ZrTa3Ga2 (Fmm2); r2SCAN (remark: metallic, and in good metals electrons carry most of the heat); electronic thermal conductivity by Wiedemann Franz at 300 K 17 W/(m K); bulk over shear modulus 1.52; longitudinal sound speed 5.21 km/s; transverse sound speed 3.08 km/s; mean sound speed 3.42 km/s; Debye temperature 392 K; minimum lattice thermal conductivity 0.94 W/(m K)
ε-TiO; r²SCAN+U; electrons per atom (filled shells, Ti 3d) 2.6; band centre from the Fermi level (filled shells, Ti 3d) -3.12 eV; electrons per atom (filled shells, O 2p) 4.9; band centre from the Fermi level (filled shells, O 2p) -7.02 eV
BaZnAlGe2 (I-4m2); r2SCAN; electrons per atom (filled shells, Ge 4s) 1.6; band centre from the Fermi level (filled shells, Ge 4s) -8.16 eV; electrons per atom (filled shells, Ge 4p) 3.5; band centre from the Fermi level (filled shells, Ge 4p) -2.53 eV
La20Cr8C12Te7 (Fm-3m); r2SCAN; magnetic moment 0.00 μB per atom
NaPbI3 (R3c); r²SCAN+rVV10; formation energy -1.00 eV per atom
Tl2NbBr4F2 (I4/mmm); r²SCAN+rVV10 shifted to the HSE06 gap; calculated onset above band gap 0.36 eV; onset of direct absorption at 10 per μm 4.29 eV; direct absorption at 589 nm 0.00 per μm; efficiency of an ideal solar cell 0.5 μm thick by direct absorption 5.1 %
ScCo6Ga5 (Cmmm); r2SCAN; largest spin moment within a sphere 0.82 μB
Rb2LiGaF6 (R-3m); HSE06; calculated band gap 8.89 eV
Mo2O2(PO4)(P2O7) (C2/c); r²SCAN+U shifted to the HSE06 gap; refractive index at 589 nm (perpendicular to the bc plane) 1.60; refractive index at 589 nm (along b) 1.86; refractive index at 589 nm (along c) 2.03
La4In (I4/m); r2SCAN; volume 33.2 Å³ per atom
C20H14CdN16S2 (P-1); HSE06; calculated least direct gap 3.71 eV; calculated band gap with spin-orbit coupling 3.67 eV
Cs3ScSb2 (Ibam); r²SCAN+rVV10; distance to the next valence band 0.36 eV
Sc2CoNi3 (P6_3/mmc); r2SCAN; calculated band gap 0.00 eV
Ti5Si2As2 (Cmce); r2SCAN; mean Bader charge (Ti) 1.28 e; mean Bader charge (Si) -1.59 e; mean Bader charge (As) -1.60 e
FrRbVSe3 (C2/m); r²SCAN+rVV10; formation energy -1.24 eV per atom
Ba2AgBiO6 (C2/m); HSE06; calculated least direct gap 1.97 eV; calculated band gap with spin-orbit coupling 1.60 eV; calculated least direct gap with spin-orbit coupling 1.98 eV
LiSn3I8 (R-3m); r²SCAN+rVV10; states at Fermi level with spin-orbit coupling 0.74 per eV per atom
EuTc(PO4)2 (C2/m); r2SCAN; quadrupole coupling size (Tc) 17.0 MHz; highest NQR line (Tc) 2.83 MHz; field gradient Vzz (P) -2.38 ×10²¹ V/m²; field gradient's asymmetry (P) 0.13
MgHf4InC2 (P-6m2); r2SCAN; mean Bader basin volume (Mg) 11.2 Å³; mean Bader basin volume (Hf) 19.1 Å³; mean Bader basin volume (In) 27.4 Å³; mean Bader basin volume (C) 14.2 Å³
Rb3Sr2UTe6 (C2/m); r²SCAN+rVV10; magnetic moment 0.00 μB per atom
CaFeAl4 (Pmma); r2SCAN; largest spin moment within a sphere 1.57 μB
TaNb14Mo (P4/mmm); r2SCAN; interband ε2 (3 eV) 19; interband ε2 (5 eV) 22
PbBe2(PO4)2 (P21/c); r2SCAN; calculated least direct gap with spin-orbit coupling 4.63 eV
Zr2NbSn (P4/mmm), 119Sn nuclear gamma resonance (NGR) spectrum; r2SCAN; isomer shift against CaSnO3 or SnO2 (Sn) 1.53 mm/s; quadrupole splitting (Sn) -0.11 mm/s; field gradient Vzz (Sn) 1.32 ×10²¹ V/m²; field gradient's asymmetry (Sn) 0.00
CeMgCl6 (C2/m); r²SCAN+rVV10; hole mass (along [10−1]) 1.4 m_e; hole mass (along [101]) 3.1 m_e; hole mass (along b) 7.1 m_e
Cs2Pu3Se6 (C2/m); r²SCAN+rVV10; formation energy -1.77 eV per atom
CuInAt4 (I-4); r²SCAN+rVV10; nearest neighbours (Cu–At) 2.68 Å; nearest neighbours (In–At) 2.85 Å
LaCu4Ga (Cmmm); r2SCAN; mean Bader charge (La) 1.46 e; mean Bader charge (Cu) -0.31 e; mean Bader charge (Ga) -0.20 e
KOCN (R3m); r2SCAN; electrons per atom (filled shells, K 3p) 6.0; band centre from the valence band top (filled shells, K 3p) -11.20 eV; electrons per atom (filled shells, C 2p) 1.9; band centre from the valence band top (filled shells, C 2p) -4.10 eV; electrons per atom (filled shells, O 2p) 4.7; band centre from the valence band top (filled shells, O 2p) -3.68 eV
GdOBr (P4/nmm); r²SCAN+rVV10; field gradient Vzz (Gd) 14.7 ×10²¹ V/m²; field gradient's asymmetry (Gd) 0.00; quadrupole coupling size (Gd) 453 MHz; highest NQR line (Gd) 226 MHz; field gradient Vzz (O) 0.74 ×10²¹ V/m²; field gradient's asymmetry (O) 0.00
RbO3 (P2_1); r²SCAN shifted to the HSE06 gap; refractive index at 589 nm (at 49° from c) 1.46; refractive index at 589 nm (along b) 1.58; refractive index at 589 nm (at 39° from a) 1.81
Sc3N2 (P-3m1); r2SCAN; field gradient Vzz (N) 0.62 ×10²¹ V/m²; field gradient's asymmetry (N) 0.00; quadrupole coupling size (N) 0.308 MHz; highest NQR line (N) 0.231 MHz